formula & system & functional & remark & result \\
\hline
amorphous In-Zn-O (In:Zn = 1:1) containing one interstitial H$_{2}$ molecule & averaged over sites bordering voids & HSE06 (relaxed in HSE06) + transition-state theory with r2SCAN prefactors & a learned potential made the glass; not checked against measurements & common logarithm of the H$_{2}$ → M–H + hydroxyl hop rate per second over the lowest barrier, q = 0, 100 °C 7.3; common logarithm of the H$_{2}$ → M–H + hydroxyl hop rate per second over the lowest barrier, q = 0, 250 °C 8.7; common logarithm of the H$_{2}$ → M–H + hydroxyl hop rate per second over the lowest barrier, q = 0, 400 °C 9.4 \\
O vacancy with two H inside, in amorphous InGaZnO (cation ratio In:Ga:Zn = 1:4:1) & mean value over the sites & HISS + transition-state theory with r2SCAN prefactors & a learned potential made the glass; not checked against measurements & log10 rate constant (s⁻¹) at 100 °C for M–H → M′–H transfer over the lowest barrier, q = 0 -0.3; log10 rate constant (s⁻¹) at 250 °C for M–H → M′–H transfer over the lowest barrier, q = 0 3.5; log10 rate constant (s⁻¹) at 400 °C for M–H → M′–H transfer over the lowest barrier, q = 0 5.6 \\
H_i in a-Ga$_{2}$O$_{3}$ & mean value over the sites & HSE06 (relaxed in HSE06) + transition-state theory with r2SCAN prefactors & a learned potential made the glass; not checked against measurements & log10 proton hopping rate [s⁻¹], lowest-E$_{a}$ jump to a neighboring O, charge +1, 100 °C 4.6; log10 proton hopping rate [s⁻¹], lowest-E$_{a}$ jump to a neighboring O, charge +1, 250 °C 7.0; log10 proton hopping rate [s⁻¹], lowest-E$_{a}$ jump to a neighboring O, charge +1, 400 °C 8.3 \\
an O vacancy in amorphous In-Ga-Zn oxide (In:Ga:Zn = 10:1:1) & mean over sites & DD-PBE0 + transition-state theory with r2SCAN prefactors & a learned potential made the glass; not checked against measurements; only 11 of 28 sites gave a value; in r2SCAN it would probably ionise first at most sites; a larger cell would probably lower r2SCAN's barrier at most sites & log10 of the vacancy jump rate in Hz at 100 °C, lowest-barrier jump, charge state 0 -13.1; log10 of the vacancy jump rate in Hz at 250 °C, lowest-barrier jump, charge state 0 -5.4; log10 of the vacancy jump rate in Hz at 400 °C, lowest-barrier jump, charge state 0 -1.1 \\
interstitial H in amorphous In-Ga-Zn-O with an In:Ga:Zn atomic ratio of 1:3:6 & mean value over the sites & DD-PBE0 + transition-state theory with r2SCAN prefactors & a learned potential made the glass; not checked against measurements; only 15 of 32 sites gave a value; a larger cell would probably lower r2SCAN's barrier at most sites & base-10 logarithm of the transition-state-theory rate (per second) for metal-bound H to hydroxyl conversion over the lowest barrier, q = -1, 100 °C -3.0; base-10 logarithm of the transition-state-theory rate (per second) for metal-bound H to hydroxyl conversion over the lowest barrier, q = -1, 250 °C 1.6; base-10 logarithm of the transition-state-theory rate (per second) for metal-bound H to hydroxyl conversion over the lowest barrier, q = -1, 400 °C 4.2 \\
O vacancy with two H inside, in amorphous InGaZnO (cation ratio In:Ga:Zn = 1:1:2) & mean value over the sites & HSE06 (relaxed in HSE06) + transition-state theory with r2SCAN prefactors & a learned potential made the glass; not checked against measurements; in r2SCAN it would probably ionise first at some sites & lg of the lowest-barrier 2 metal–H → metal–H + hydroxyl rate in s⁻¹, 0 charge state, 100 °C -0.6; lg of the lowest-barrier 2 metal–H → metal–H + hydroxyl rate in s⁻¹, 0 charge state, 250 °C 3.3; lg of the lowest-barrier 2 metal–H → metal–H + hydroxyl rate in s⁻¹, 0 charge state, 400 °C 5.5 \\
an O vacancy holding two H in amorphous Ga-Zn oxide (Ga:Zn = 1:5) & mean over sites & HSE06 (relaxed in HSE06) + transition-state theory with r2SCAN prefactors & a learned potential made the glass; not checked against measurements & lg of the lowest-barrier 2 metal–H → metal–H + hydroxyl rate in s⁻¹, 0 charge state, 100 °C -11.5; lg of the lowest-barrier 2 metal–H → metal–H + hydroxyl rate in s⁻¹, 0 charge state, 250 °C -4.5; lg of the lowest-barrier 2 metal–H → metal–H + hydroxyl rate in s⁻¹, 0 charge state, 400 °C -0.5 \\
interstitial H in amorphous In-Ga-Zn-O with an In:Ga:Zn atomic ratio of 1:3:2 & mean value over the sites & HSE06 (relaxed in HSE06) + transition-state theory with r2SCAN prefactors & a learned potential made the glass; not checked against measurements; in r2SCAN it would probably ionise first at some sites; a larger cell would probably lower r2SCAN's barrier at some sites & base-10 logarithm of the transition-state-theory rate (per second) for metal-bound H to hydroxyl conversion over the lowest barrier, q = -1, 100 °C -0.9; base-10 logarithm of the transition-state-theory rate (per second) for metal-bound H to hydroxyl conversion over the lowest barrier, q = -1, 250 °C 3.0; base-10 logarithm of the transition-state-theory rate (per second) for metal-bound H to hydroxyl conversion over the lowest barrier, q = -1, 400 °C 5.3 \\
O vacancy holding two H in amorphous Ga-Zn oxide (Ga:Zn = 5:1) & mean value over the sites & HSE06 + transition-state theory with r2SCAN prefactors & a learned potential made the glass; not checked against measurements & log10 k, k in s⁻¹, for the lowest-barrier conversion of two H on metals into H$_{2}$, charge state 0, 100 °C -6.0; log10 k, k in s⁻¹, for the lowest-barrier conversion of two H on metals into H$_{2}$, charge state 0, 250 °C -0.5; log10 k, k in s⁻¹, for the lowest-barrier conversion of two H on metals into H$_{2}$, charge state 0, 400 °C 2.5 \\
V_O + 2H defect complex in low-density amorphous InGaZnO$_{4}$ (4.75 g cm⁻³) & mean value over the sites & HISS + transition-state theory with r2SCAN prefactors & a learned potential made the glass; not checked against measurements; a larger cell would probably lower r2SCAN's barrier at some sites & lg of the lowest-barrier 2 metal–H → metal–H + hydroxyl rate in s⁻¹, 0 charge state, 100 °C -7.6; lg of the lowest-barrier 2 metal–H → metal–H + hydroxyl rate in s⁻¹, 0 charge state, 250 °C -1.7; lg of the lowest-barrier 2 metal–H → metal–H + hydroxyl rate in s⁻¹, 0 charge state, 400 °C 1.7 \\
O vacancy with two H inside, in amorphous InGaZnO (cation ratio In:Ga:Zn = 3:1:2) & mean value over the sites & DD-PBE0 + transition-state theory with r2SCAN prefactors & a learned potential made the glass; not checked against measurements; in r2SCAN it would probably ionise first at some sites; a larger cell would probably lower r2SCAN's barrier at some sites & lg of the lowest-barrier 2 metal–H → metal–H + hydroxyl rate in s⁻¹, 0 charge state, 100 °C -1.8; lg of the lowest-barrier 2 metal–H → metal–H + hydroxyl rate in s⁻¹, 0 charge state, 250 °C 2.4; lg of the lowest-barrier 2 metal–H → metal–H + hydroxyl rate in s⁻¹, 0 charge state, 400 °C 4.8 \\
an O vacancy holding two H in amorphous In-Ga-Zn oxide (In:Ga:Zn = 2:1:1) & mean over sites & HISS + transition-state theory with r2SCAN prefactors & a learned potential made the glass; not checked against measurements; a larger cell would probably lower r2SCAN's barrier at some sites & log10 k, k in s⁻¹, for the lowest-barrier conversion of two H on metals into H$_{2}$, charge state 0, 100 °C -7.8; log10 k, k in s⁻¹, for the lowest-barrier conversion of two H on metals into H$_{2}$, charge state 0, 250 °C -1.7; log10 k, k in s⁻¹, for the lowest-barrier conversion of two H on metals into H$_{2}$, charge state 0, 400 °C 1.7 \\
an O vacancy holding one H in amorphous Ga-Zn oxide (Ga:Zn = 1:2) & mean over sites & HSE06 (relaxed in HSE06) + transition-state theory with r2SCAN prefactors & a learned potential made the glass; not checked against measurements & log10 rate constant (s⁻¹) at 100 °C for M–H → M′–H transfer over the lowest barrier, q = +1 -11.2; log10 rate constant (s⁻¹) at 250 °C for M–H → M′–H transfer over the lowest barrier, q = +1 -4.1; log10 rate constant (s⁻¹) at 400 °C for M–H → M′–H transfer over the lowest barrier, q = +1 -0.2 \\
O vacancy holding one H in amorphous In-Ga oxide (In:Ga = 1:1) & mean value over the sites & HISS + transition-state theory with r2SCAN prefactors & a learned potential made the glass; not checked against measurements; in r2SCAN it would probably ionise first at some sites & base-10 logarithm of the transition-state-theory rate (per second) for metal-bound H to hydroxyl conversion over the lowest barrier, q = +1, 100 °C -4.3; base-10 logarithm of the transition-state-theory rate (per second) for metal-bound H to hydroxyl conversion over the lowest barrier, q = +1, 250 °C 0.6; base-10 logarithm of the transition-state-theory rate (per second) for metal-bound H to hydroxyl conversion over the lowest barrier, q = +1, 400 °C 3.4 \\
interstitial H in amorphous In-Zn-O with an In/Zn atomic ratio of 1/5 & mean value over the sites & HISS + transition-state theory with r2SCAN prefactors & a learned potential made the glass; not checked against measurements & log10 proton hopping rate [s⁻¹], lowest-E$_{a}$ jump to a neighboring O, charge +1, 100 °C 4.5; log10 proton hopping rate [s⁻¹], lowest-E$_{a}$ jump to a neighboring O, charge +1, 250 °C 7.0; log10 proton hopping rate [s⁻¹], lowest-E$_{a}$ jump to a neighboring O, charge +1, 400 °C 8.4 \\
interstitial H in amorphous In-Ga-Zn-O with an In:Ga:Zn atomic ratio of 4:2:3 & mean value over the sites & DD-PBE0 + transition-state theory with r2SCAN prefactors & a learned potential made the glass; not checked against measurements; in r2SCAN it would probably ionise first at some sites & log10 rate constant (s⁻¹) at 100 °C for M–H → M′–H transfer over the lowest barrier, q = -1 2.7; log10 rate constant (s⁻¹) at 250 °C for M–H → M′–H transfer over the lowest barrier, q = -1 5.6; log10 rate constant (s⁻¹) at 400 °C for M–H → M′–H transfer over the lowest barrier, q = -1 7.3 \\
O vacancy holding two H in amorphous In-Ga oxide (In:Ga = 1:5) & mean value over the sites & DD-PBE0 + transition-state theory with r2SCAN prefactors & a learned potential made the glass; not checked against measurements & log10 k, k in s⁻¹, for the lowest-barrier conversion of two H on metals into H$_{2}$, charge state 0, 100 °C -7.0; log10 k, k in s⁻¹, for the lowest-barrier conversion of two H on metals into H$_{2}$, charge state 0, 250 °C -1.2; log10 k, k in s⁻¹, for the lowest-barrier conversion of two H on metals into H$_{2}$, charge state 0, 400 °C 2.1 \\
interstitial H in amorphous In-Ga-Zn-O with an In:Ga:Zn atomic ratio of 1:1:4 & mean value over the sites & HSE06 + transition-state theory with r2SCAN prefactors & a learned potential made the glass; not checked against measurements & log10 proton hopping rate [s⁻¹], lowest-E$_{a}$ jump to a neighboring O, charge +1, 100 °C 5.8; log10 proton hopping rate [s⁻¹], lowest-E$_{a}$ jump to a neighboring O, charge +1, 250 °C 7.9; log10 proton hopping rate [s⁻¹], lowest-E$_{a}$ jump to a neighboring O, charge +1, 400 °C 9.1 \\
interstitial H in amorphous Ga-Zn-O with an Ga/Zn atomic ratio of 2/1 & mean value over the sites & HSE06 + transition-state theory with r2SCAN prefactors & a learned potential made the glass; not checked against measurements; in r2SCAN it would probably ionise first at some sites & log10 rate constant (s⁻¹) at 100 °C for M–H → M′–H transfer over the lowest barrier, q = -1 1.7; log10 rate constant (s⁻¹) at 250 °C for M–H → M′–H transfer over the lowest barrier, q = -1 4.9; log10 rate constant (s⁻¹) at 400 °C for M–H → M′–H transfer over the lowest barrier, q = -1 6.7 \\
amorphous In-Zn-O (In:Zn = 1:3) containing one interstitial H$_{2}$ molecule & averaged over sites bordering voids & DD-PBE0 + transition-state theory with r2SCAN prefactors & a learned potential made the glass; not checked against measurements & common logarithm of the H$_{2}$ → M–H + hydroxyl hop rate per second over the lowest barrier, q = 0, 100 °C 8.0; common logarithm of the H$_{2}$ → M–H + hydroxyl hop rate per second over the lowest barrier, q = 0, 250 °C 9.2; common logarithm of the H$_{2}$ → M–H + hydroxyl hop rate per second over the lowest barrier, q = 0, 400 °C 9.9 \\
O-vacancy defect in an a-In-Ga-O film composition of In:Ga = 1:2 (atomic) & mean value over the sites & DD-PBE0 + transition-state theory with r2SCAN prefactors & a learned potential made the glass; not checked against measurements; only 15 of 32 sites gave a value; in r2SCAN it would probably ionise first at most sites; a larger cell would probably lower r2SCAN's barrier at most sites & log10 of the vacancy jump rate in Hz at 100 °C, lowest-barrier jump, charge state 0 -9.6; log10 of the vacancy jump rate in Hz at 250 °C, lowest-barrier jump, charge state 0 -3.0; log10 of the vacancy jump rate in Hz at 400 °C, lowest-barrier jump, charge state 0 0.7 \\
oxygen vacancy in amorphous In–Ga–Zn–O (In:Ga:Zn = 2:1:2) & mean value over the sites & r2SCAN + transition-state theory & a learned potential made the glass; not checked against measurements & log10 of the vacancy jump rate in Hz at 100 °C, lowest-barrier jump, charge state +2 5.1; log10 of the vacancy jump rate in Hz at 250 °C, lowest-barrier jump, charge state +2 7.4; log10 of the vacancy jump rate in Hz at 400 °C, lowest-barrier jump, charge state +2 8.7 \\
an O vacancy in amorphous In-Zn oxide (In:Zn = 1:2) & mean over sites & r2SCAN + transition-state theory & a learned potential made the glass; not checked against measurements & log10 of the vacancy jump rate in Hz at 100 °C, lowest-barrier jump, charge state +2 6.7; log10 of the vacancy jump rate in Hz at 250 °C, lowest-barrier jump, charge state +2 8.6; log10 of the vacancy jump rate in Hz at 400 °C, lowest-barrier jump, charge state +2 9.6 \\
O-site vacancy in the amorphous phase of In$_{2}$O$_{3}$ & mean value over the sites & HISS + transition-state theory with r2SCAN prefactors & a learned potential made the glass; not checked against measurements & log10 of the vacancy jump rate in Hz at 100 °C, lowest-barrier jump, charge state +2 3.9; log10 of the vacancy jump rate in Hz at 250 °C, lowest-barrier jump, charge state +2 6.4; log10 of the vacancy jump rate in Hz at 400 °C, lowest-barrier jump, charge state +2 7.8 \\
interstitial H in amorphous In-Ga-Zn-O with an In:Ga:Zn atomic ratio of 1:2:1 & mean value over the sites & HSE06 + transition-state theory with r2SCAN prefactors & a learned potential made the glass; not checked against measurements & log10 proton hopping rate [s⁻¹], lowest-E$_{a}$ jump to a neighboring O, charge +1, 100 °C 3.4; log10 proton hopping rate [s⁻¹], lowest-E$_{a}$ jump to a neighboring O, charge +1, 250 °C 6.1; log10 proton hopping rate [s⁻¹], lowest-E$_{a}$ jump to a neighboring O, charge +1, 400 °C 7.5 \\
H_O (one H on an O site) in amorphous In-Ga-Zn oxide with In:Ga:Zn = 2:3:1 & mean value over the sites & DD-PBE0 + transition-state theory with r2SCAN prefactors & a learned potential made the glass; not checked against measurements; in r2SCAN it would probably ionise first at some sites & log10 rate constant (s⁻¹) at 100 °C for M–H → M′–H transfer over the lowest barrier, q = +1 -4.3; log10 rate constant (s⁻¹) at 250 °C for M–H → M′–H transfer over the lowest barrier, q = +1 0.6; log10 rate constant (s⁻¹) at 400 °C for M–H → M′–H transfer over the lowest barrier, q = +1 3.4 \\
H_O (one H on an O site) in amorphous In-Ga-Zn oxide with In:Ga:Zn = 3:1:1 & mean value over the sites & HSE06 (relaxed in HSE06) + transition-state theory with r2SCAN prefactors & a learned potential made the glass; not checked against measurements; in r2SCAN it would probably ionise first at some sites & log10 rate constant (s⁻¹) at 100 °C for M–H → M′–H transfer over the lowest barrier, q = +1 -5.4; log10 rate constant (s⁻¹) at 250 °C for M–H → M′–H transfer over the lowest barrier, q = +1 -0.1; log10 rate constant (s⁻¹) at 400 °C for M–H → M′–H transfer over the lowest barrier, q = +1 2.9 \\
(H$_{2}$)_i in amorphous In–Ga–Zn–O (In:Ga:Zn = 3:2:1) & averaged over sites bordering voids & HSE06 + transition-state theory with r2SCAN prefactors & a learned potential made the glass; not checked against measurements & log10 of the lowest-barrier hop's rate per second, charge 0, H$_{2}$ moving to another site, at 100 °C -3.2; log10 of the lowest-barrier hop's rate per second, charge 0, H$_{2}$ moving to another site, at 250 °C 1.2; log10 of the lowest-barrier hop's rate per second, charge 0, H$_{2}$ moving to another site, at 400 °C 3.6 \\
interstitial H in amorphous In-Ga-Zn-O with an In:Ga:Zn atomic ratio of 5:1:6 & mean value over the sites & HSE06 (relaxed in HSE06) + transition-state theory with r2SCAN prefactors & a learned potential made the glass; not checked against measurements; only 8 of 28 sites gave a value; in r2SCAN it would probably ionise first at some sites; a larger cell would probably lower r2SCAN's barrier at most sites & base-10 logarithm of the transition-state-theory rate (per second) for metal-bound H to hydroxyl conversion over the lowest barrier, q = -1, 100 °C -2.4; base-10 logarithm of the transition-state-theory rate (per second) for metal-bound H to hydroxyl conversion over the lowest barrier, q = -1, 250 °C 2.1; base-10 logarithm of the transition-state-theory rate (per second) for metal-bound H to hydroxyl conversion over the lowest barrier, q = -1, 400 °C 4.6 \\
interstitial H in amorphous In-Ga-Zn-O with an In:Ga:Zn atomic ratio of 2:1:3 & mean value over the sites & HISS + transition-state theory with r2SCAN prefactors & a learned potential made the glass; not checked against measurements; only 10 of 28 sites gave a value; in r2SCAN it would probably ionise first at some sites; a larger cell would probably lower r2SCAN's barrier at most sites & base-10 logarithm of the transition-state-theory rate (per second) for metal-bound H to hydroxyl conversion over the lowest barrier, q = -1, 100 °C -2.0; base-10 logarithm of the transition-state-theory rate (per second) for metal-bound H to hydroxyl conversion over the lowest barrier, q = -1, 250 °C 2.3; base-10 logarithm of the transition-state-theory rate (per second) for metal-bound H to hydroxyl conversion over the lowest barrier, q = -1, 400 °C 4.8 \\
an O vacancy holding two H in amorphous In-Ga-Zn oxide (In:Ga:Zn = 5:1:3) & mean over sites & HSE06 (relaxed in HSE06) + transition-state theory with r2SCAN prefactors & a learned potential made the glass; not checked against measurements; a larger cell would probably lower r2SCAN's barrier at most sites & log10 k, k in s⁻¹, for the lowest-barrier conversion of two H on metals into H$_{2}$, charge state 0, 100 °C -1.6; log10 k, k in s⁻¹, for the lowest-barrier conversion of two H on metals into H$_{2}$, charge state 0, 250 °C 2.7; log10 k, k in s⁻¹, for the lowest-barrier conversion of two H on metals into H$_{2}$, charge state 0, 400 °C 5.1 \\
interstitial H in amorphous In-Ga-Zn-O with an In:Ga:Zn atomic ratio of 2:2:1 & mean value over the sites & HSE06 + transition-state theory with r2SCAN prefactors & a learned potential made the glass; not checked against measurements; only 11 of 32 sites gave a value; in r2SCAN it would probably ionise first at some sites; a larger cell would probably lower r2SCAN's barrier at most sites & base-10 logarithm of the transition-state-theory rate (per second) for metal-bound H to hydroxyl conversion over the lowest barrier, q = -1, 100 °C -1.7; base-10 logarithm of the transition-state-theory rate (per second) for metal-bound H to hydroxyl conversion over the lowest barrier, q = -1, 250 °C 2.6; base-10 logarithm of the transition-state-theory rate (per second) for metal-bound H to hydroxyl conversion over the lowest barrier, q = -1, 400 °C 5.0 \\